ordered AlAs0.5Sb0.5(010) [No. 26] (14.4 Å film) was studied in DFT (LDA), where its EA equals 4.31 eV. BeCd3Te4 [No. 215] was studied in DFT-HSE06, where its crystallographic density D_x equals 5.628 g/cm3, its mean nearest-neighbour distance equals 2.616 Å, its lattice parameter a equals 6.323 Å and its nearest-neighbor distance averaged over Te atoms equals 2.487 Å. Within DFT-PBEsol, CsUAuTe3(110) [No. 63] (4.2 Å film) is found to have a magnetization M of 0.33 μB/atom. DyCd2 [No. 191] was studied in DFT-r2SCAN, where its magnetization M equals 1.56 μB/atom.